Ru(0001) with 1.0 F per nm² on its terrace, etch step *RuOF2 + *F → RuOF3(g) (the Ru is an adatom, and takes F from the terrace), 1.01 nm² cell by RPBE//r²SCAN+rVV10 (remark: not checked against measurements; the open-shell product is less sure) => reaction energy including product desorption 3.17 eV, E_des(product) 2.63 eV, desorption energy of the gaseous product from its lowest adsorbed form found 3.04 eV
bare Mo(110), reaction aniline → C6H6N* + H* (by C-H scission), 1.12 nm² cell by r²SCAN+rVV10 (remark: not checked against measurements) => ΔE_rxn (separated reactants → adsorbed products) -3.48 eV